| Formula | Symmetry | Method | Bulk elastic modulus [GPa] | expt. |
|---|---|---|---|---|
| tetragonal ZrO₂ | - | DFT-PBEsol | 189 | ZrO2 (phase not stated): bulk modulus = 212 GPa |
| NaTaSO2 | P4/mmm | MACE-MPA-0+D3(BJ) (machine-learned potential) | 142 | - |
| B3 ZnO | - | PBEsol+D3 | 145 | ZnO (wurtzite, P63mc): bulk modulus = 139.4 GPa |
| face-centered cubic Pd | - | GFN1-xTB (tight binding) | 150 | bulk modulus = 180.8 GPa (300 K) |
| orthorhombic ZnB₂CGe | Pmn2₁, No. 31 | PET-OMat-S (machine-learned potential) | 96 | - |
| rhombohedral NbTaAg₂O₆ | R3, No. 146 | RPBE | 120 | - |
| tetragonal Pb₂Pt | I4/mcm, No. 140 | DFT-PBE | 74 | - |
| tetragonal HfCrN₂ | P4/mmm, No. 123 | DFT-r2SCAN | 249 | - |